DFT results

At the hybrid DFT (HSE06) level, the (11-20) surface of Ca3STe2 [P-3m1] (8.6 Å film) shows an E_vac − E_CBM of 2.23 eV. At the hybrid DFT (HSE06) level, a neutral P_Hg center in AgHgPS4 [Pc] (28-atom supercell) shows a computed HOMO-LUMO energy gap ΔEHL of 1.119 eV, a total magnetic moment per cell of 1 Bohr magnetons and a maximum atom-resolved spin moment of 0.272 Bohr magnetons. At the rev-vdW-DF2 level, Si substituting for Sb (site 3 of 3) in BiSb3Se6 [Cm] (1 in 9) (remark: doubtful: the moment doesn't fit the electron count, so bands are partly filled on this k-mesh) shows a total magnetic moment per cell of 0.876 Bohr magnetons and a maximum atom-resolved spin moment of 0.144 Bohr magnetons. At the DFT (r2SCAN) level, the (11-20) Pb4SnS4Te surface [R3m] (film 4.2 angstroms in thickness) shows a ⟨dNN⟩ of 2.724 Å, a geometric slab thickness excluding atomic radii of 2.319 Å and a minimum nearest-neighbour distance of 2.614 Å. At the MACE-MPA-0 (machine-learned potential) level, BaLaPd2Ga2 [P-3m1] shows an elastic stiffness c44 of 21.05 GPa, a νH of 0.358, a longitudinal sound speed in the polycrystalline material of 3.347 km/s, a shear sound speed (polycrystalline) of 1.575 km/s and a Debye temperature from elastic constants of 179.4 K. According to hybrid DFT (HSE06), In3Ga3P2Sb3As [P1] (remark: doubtful: it includes the strain energy of another functional's geometry) has an alloy formation enthalpy from the C222 parent compounds In3Ga3P2Sb4 and In3Ga3P2As4 of 7.536 meV/atom. At the DFT-PBEsol level, BaTaO3 [Pm-3m] shows an electronic density of states near the Fermi level (within about 0.4 eV) of 0.227 states/eV per atom. According to r²SCAN+rVV10, Li2AuGe [F-43m] has an electronic density of states near the Fermi level (within about 0.4 eV) of 0.237 states/eV per atom. According to r²SCAN+D3(BJ), Bi2SSeTe [C2/m] has a mh* (harmonic average over directions) of 0.187 m0. At the DFT (r2SCAN) level, the (0 0 1) YScPd surface [Pnma] (film 16.6 angstroms in thickness) shows an electronic density of states near the Fermi level (within about 0.2 eV) of 1.144 states/eV per atom. At the hybrid DFT (HSE06) level, the (010) surface of PtNiGe2 [P21/m] (5.4 Å film) shows an electronic density of states near the Fermi level (within about 0.2 eV) of 0.402 states/eV per atom. At the PET-OMat-S (machine-learned potential) level, SnZrBr6 [R-3] shows a bulk modulus of 11 GPa.